Computed values

At the LDA level, InHCl2 [R-3m, No. 166] shows a static k value of 21.7.
According to PBEsol, Al2S2Se [Imm2] (remark: doubtful) has a static k value of 8.7.
According to r2SCAN, YScIn2N4 [C2/m, No. 12] has a static k value of 46.6.
According to r2SCAN, TaNb5N10 [Cm, No. 8] has a static k value of 59.8.
At the r2SCAN level, RbAg2AuS2 [C2/m] shows a static k value of 7.8.
At the r2SCAN level, Ca2AlTaO6 [R-3, No. 148] shows a static k value of 34.8. Experimentally, Ca(Al0.5Ta0.5)O3 (alloy, perovskite, P21/c) has a static permittivity of 20 (ceramic, microwave frequency).
According to PBEsol, NaGaGeO4 [I-4] has a static k value of 6.6.
According to PBEsol, CaV2O6 (calcium metavanadate) [C2/m, No. 12] has a static k value of 11.1. In the lab, it shows a static permittivity of 10.2 (monoclinic, ceramic, microwave frequency, 95.5% dense).
According to r²SCAN+D3(BJ), Sc2Se3 (scandium sesquiselenide) [C2/m, No. 12] (remark: doubtful) has a static k value of 19.4.
At the r2SCAN level, PbBiVO5 [P-1, No. 2] (-1% uniaxial strain along [001]) shows a static k value of 22.1.
At the r2SCAN level, BaCu2GeS4 [P3121, No. 152] (at 2 GPa) shows a static k value of 10.1.
At the LDA level, Rb2CdCl2Br2 [I4/mmm, No. 139] shows a static k value of 8.5.
According to PBEsol, MgTiIrIn [F-43m] (remark: doubtful) has a static k value of 39.9.
According to PBEsol, YNbO4 (yttrium orthoniobate) [C2/m, No. 12] has a static k value of 98.5.
At the r2SCAN level, MgInAlSeS3 [P1, No. 1] shows a static k value of 7.6.
According to PBEsol, rock-salt zinc monoxide [Fm-3m, No. 225] (-0.5% uniaxial strain along [111]) has a static k value of 25.3. Measurements on unstrained ZnO (P63mc) find a static permittivity of 8.8 (298 K).
At the r2SCAN level, CaIn2PbBr6 [R3, No. 146] (+3% uniaxial strain along [0001], other dimensions held) shows a static k value of 18.0.
At the PBEsol level, Sr2AlTaO6 (strontium aluminum tantalate) [I4/m, No. 87] shows a static k value of 25.5. As measured, Sr(Al0.5Ta0.5)O3 (alloy, perovskite, Fm-3m) has a static permittivity of 12 (ceramic, microwave frequency).
According to r2SCAN, YWN3 [R3c, No. 161] (-1% uniaxial strain along [11-20]) has a static k value of 68.8.
At the PBEsol level, RbNaSe [P4/nmm, No. 129] shows a static k value of 8.6.
At the r2SCAN level, BaCu2HfS4 [I222] shows a static k value of 13.0.
At the PBEsol level, K2Li2SeS [Imma] shows a static k value of 8.4.
According to PBEsol, NbN (niobium(III) nitride) [I41md, No. 109] (+2.4% biaxial strain in the (001) plane, other dimensions held) (remark: doubtful) has a static k value of 31.0.
At the r2SCAN level, BaMgSnSe4 [P4/nbm, No. 125] shows a static k value of 8.2.